Calculated properties

Q: What does HSE06 give for orthorhombic Ca2RuO4 (dicalcium ruthenate) (Cmce, orthorhombic)?
A: The calculated least direct gap is 0.81 eV.

Q: What does r2SCAN+rVV10 give for triclinic Tl2MnSiS4 (P-1, triclinic)?
A: The sizes of spin moments (with spin-orbit coupling, Mn) is 4.15 μB.

Task: estimate the r2SCAN+rVV10 result for tetragonal BaIrSi (P4/nmm, tetragonal).
Answer: cohesive energy 5.69 eV/atom, states at Fermi level 0.44 per eV per atom and unenhanced Sommerfeld coefficient 3.12 mJ/(mol K²)

Q: What does r²SCAN give for CoNiAl2 (P4/mmm)?
A: The permittivity at 633 nm (ε1) is -0.54.

Task: estimate the HSE06 + SOC result for hole transport in orthorhombic Ba2BN2F (Pnma, orthorhombic).
Answer: highest power factor over relaxation time (900 K) 28 ×10¹⁰ W/(m K² s)

Q: What does r2SCAN+rVV10 with HSE06 band edges give for CdSb-type ZnAs (010) contacted by fluorite-type PtIn2 (110) (remark: this method failed a lab check: a barrier's change between two metals on one substrate)?
A: The electron barrier is 0.70 eV and the hole barrier is 0.21 eV.

Q: What does r2SCAN+rVV10 give for tetragonal Cs2US2Cl2 (I4/mmm, tetragonal)?
A: The quadrupole coupling size (S) is 0.693 MHz, the highest NQR line (S) is 0.347 MHz, the field gradient Vzz (Cl) is 2.70 ×10²¹ V/m², the field gradient's asymmetry (Cl) is 0.27, the quadrupole coupling size (Cl) is 5.34 MHz and the highest NQR line (Cl) is 2.70 MHz.

Q: What does r²SCAN give for Li2MnSnS4 (Pc)?
A: The rms displacement along one axis at 298 K (Li) is 0.149 Å, the rms displacement along one axis at 298 K (Mn) is 0.122 Å, the rms displacement along one axis at 298 K (Sn) is 0.107 Å and the rms displacement along one axis at 298 K (S) is 0.118 Å.

Q: What does r²SCAN give for tetragonal Ba2Ag3Zn4Sn (P-4m2, tetragonal)?
A: The universal anisotropy index is 0.83.

Q: What does r2SCAN+rVV10 give for cubic ZnAl2O4 (100)/rhombohedral NaInSe2 (10-14)?
A: The work of separation is 0.90 J/m² and the interface dipole is 0.09 eV.

Q: What does r²SCAN give for Zr2FeRu (Fm-3m)?
A: The mean spins by Hirshfeld partitioning (Fe) is 1.42 μB.

Q: What does r²SCAN give for LiCeZr2N4 (Cmcm)?
A: The mean Bader basin volume (Li) is 2.4 Å³, the mean Bader basin volume (Ce) is 17.1 Å³, the mean Bader basin volume (Zr) is 10.9 Å³ and the mean Bader basin volume (N) is 14.1 Å³.